Simulation summary

PBEsol on r2SCAN geometries predicts that La diffusion via vacancies in NiAl in Pm-3m (Al-site species + V_Al pair, chemical-potential range cut off by elemental precipitation or spontaneous vacancies, stability against other compounds not imposed) (remark: the same calculation in r2SCAN missed its lab check; diffusion in real samples may be far faster) has a Ni-rich activation energy for diffusion via equilibrium vacancies of 2.14 eV and an Al-rich activation energy for diffusion via equilibrium vacancies of 3.26 eV.
HSE06 predicts that C_O-Si_Hf in baddeleyite-type HfO2 (O site, CN = 4 (Hf), d_avg = 2.20 Å, M = 1 μB (q = -1), 0 μB (q = -2)) (remark: one charge is never the lowest (negative U); the host also self-traps holes; from an extrapolated curve; such barriers missed their lab check, and real ones can be far lower) has a classical hole-capture energy barrier from the crossing of the configuration-coordinate curves, initial charge -2 of 1.38 eV.
r2SCAN+rVV10//rev-vdW-DF2 predicts that the reaction Hf(Cp)* → Hf* + (Cp)* on Si-terminated HfSi(210) (axes b < c < a) (remark: the same calculation in rev-vdW-DF2 missed its lab check; a much lower path may exist) has an energy barrier for the surface reaction from the adsorbed initial state of 2.36 eV.
PBEsol on r2SCAN geometries predicts that the recoil ejection of MoO from the surface of monolayer of MoS2, then modified (S replaced by 2 O: 2.9 per nm²) (kick along the outward surface normal applied to MoO as a unit, 1 Mo-S and 3 Mo-O surface bonds, Mo 1.53 Å beneath the topmost atom, 1.40 nm² supercell, T = 0 K) (remark: not checked against measurements) has a frozen-geometry removal energy E_rem of neutral MoO of 10.26 eV.
DD-PBE0 on HSE06 geometries gives B on Mg's site next to Li on Mg's site in MgO in Fm-3m (charge +1, spin 1/2, about Cs symmetry, nucleus: Mg with 6 O at 2.00 to 2.20 Å, 2.2 Å from the atom with the most spin) (remark: HSE06, which gave the structure, may spread the hole too far) a ²⁵Mg quadrupolar coupling constant C_Q of 5.88 MHz and a ∫(ρ↑ − ρ↓) dV over the atom's Voronoi cell of 0.009 electrons.
r2SCAN with semicore states predicts that an O atom (bonded to 1 In and 2 Ga at 1.91 to 2.10 Å) in a-In-Ga-O (cation ratio In:Ga = 1:2) (quenched structure 3, no defects) (remark: such values missed their lab check; a learned potential made the glass) has a C_Q(¹⁷O) of 3.38 MHz.
TASK gives a Ge vacancy near the interface of GeO2 on Ge(001) (0.1 Å into the amorphous GeO2 from interface 2, at a site bonded to 1 Ge + 3 O) (remark: one site in one model; the defect moves or rebonds away from this site; includes a wider rearrangement of the stack; the same calculation in HSE06 missed its lab check) an effective electron correlation energy, U_eff, of the defect in charge state -1 of -1.73 eV.
r2SCAN predicts that CdS in F-43m (in tension along [110], other stresses relaxed) has a transverse strain ε_[001] under an applied tensile strain of 1% of -0.8 %, a transverse strain ε_[001] under an applied tensile strain of 2.5% of -2.0 %, a transverse strain ε_[001] under an applied tensile strain of 5% of -4.3 %, a transverse strain ε_[001] under an applied tensile strain of 7.5% of -6.7 %, a transverse strain ε_[001] under an applied tensile strain of 10% of -9.4 % and a transverse strain ε_[001] under an applied tensile strain of 12.5% of -12.2 %.
ωB97M-V//r2SCAN+rVV10 predicts that the ligand transfer F* + SiHCl3 → Cl* + SiHFCl2, which hands Cl to a top Zn atom (originally bonded to 4 F and 1 O) on fluorinated wurtzite ZnO(10-10), with 11.9 F per nm² (1.34 nm² cell) (remark: not checked against measurements; the ligand ends on another atom; the surface is metastable, as it has a lower form) has a ΔE from the most strongly bound state found to the isolated products of 0.55 eV.
r2SCAN on HSE06 geometries gives Mg on Al's site next to Mg on Al's site in alpha-Al2O3 in R-3c (charge 0, spin 1, about Ci symmetry, nucleus: Al with 6 O at 1.83 to 2.01 Å, 1.84 Å from the atom with the most spin, mean of 2 alike) a ²⁷Al C_Q of 3.11 MHz and a ∫(ρ↑ − ρ↓) dV over the atom's Voronoi cell of -0.007 electrons.
binary-encounter-Bethe (BEB) theory on G0W0 levels//ωB97X-D3(BJ) predicts that gaseous ClO (name: chlorine monoxide) (remark: not checked against measurements) has a ⟨σ_ion v⟩ for Maxwellian electrons at kT_e = 2 eV of 5.7e-17 m³/s, a ⟨σ_ion v⟩ for Maxwellian electrons at kT_e = 3 eV of 5.8e-16 m³/s, a ⟨σ_ion v⟩ for Maxwellian electrons at kT_e = 5 eV of 4.5e-15 m³/s and a ⟨σ_ion v⟩ for Maxwellian electrons at kT_e = 10 eV of 2.7e-14 m³/s.
PBEsol predicts that interstitial Mn in cubic BAs in F-43m (in the lowest form on its migration path) (remark: not checked against measurements) has a relaxation volume in charge state 0 of 9.3 Å³.
r2SCAN+rVV10 + transition-state theory with a kT/h prefactor predicts that an O vacancy near the interface of amorphous Al2O3 on SnO(001) (6.0 Å into the amorphous Al2O3 from interface 1, total charge 0, reaction: the O vacancy + H2 → 2 H on its cations) (remark: one path at one site in one model; not checked against measurements) has a lg(k_f/s⁻¹), ZPE-corrected, at 125 °C of 6.2, a lg(k_f/s⁻¹), ZPE-corrected, at 400 °C of 9.2, a log10 of the backward rate constant in s⁻¹, including ZPE correction, at 125 °C of -12.2 and a log10 of the backward rate constant in s⁻¹, including ZPE correction, at 400 °C of -1.7.
LAK ΔSCF on r2SCAN geometries predicts that a Zn atom (with a share of the trapped electrons; neighbours O at 1.85 and 2.19 Å; nearest metal Ga at 2.41 Å; 3.82 Å from the defect) at interstitial H (charge -1; as a hydroxyl; nearest metals Zn at 2.4 Å, Ga at 2.5 Å, Ga at 2.6 Å, Zn at 2.7 Å and Ga at 3.0 Å) in a-Ga-Zn-O (cation ratio Ga:Zn = 1:1) (remark: not checked against measurements; a learned potential made the glass; metals trap two of the electrons; includes a lasting rearrangement of the glass; without the cell's charged background, about 0.2 eV higher per unit of positive charge) has a Zn 2p chemical shift in binding energy, referenced to the average of all Zn sites in the defect-free film of 0.18 eV.
r2SCAN with a full core hole predicts that an O atom (of a hydroxyl; neighbours Ga at 2.03 Å (which has 5 O), Ga at 2.10 Å (5 O), In at 2.31 Å (6 O); H at 0.971 Å; 0.97 Å from the defect) at interstitial H (charge +1; as a hydroxyl; nearest metals Ga at 2.5 Å, In at 2.6 Å, Ga at 2.6 Å, Ga at 2.7 Å and In at 2.8 Å) in amorphous In-Ga oxide (In:Ga = 1:1) (1 eV broadening, energy scale calibrated to ZnO's measured peak) (remark: such values missed their lab check; a learned potential made the glass; includes a lasting rearrangement of the glass) has a photon energy at which the O K-edge absorption cross section first reaches 0.25 Mb of 533.61 eV, an E_centroid (O K-edge XAS, 528–548 eV) of 539.74 eV, an energy of the 1st of 3 peaks in the oxygen K-edge X-ray absorption spectrum of 536.2 eV, a position of the 2nd of 3 oxygen K-edge absorption peaks of 538.8 eV and an O K-edge photoabsorption peak location (no. 3 of 3) of 542.6 eV.
RPBE on rescaled r2SCAN geometries predicts that an additional F atom in a-TaC (averaged over cells, excluding ZPE) (remark: not checked against measurements; an unconverged hop may be higher; leaves out a cell with no converged saddle; for H in metallic glasses such barriers are mostly above the measured ones; a learned potential made the glass) has an activation energy Q_p for permeation from gaseous F2 on a per-atom basis of -0.04 eV.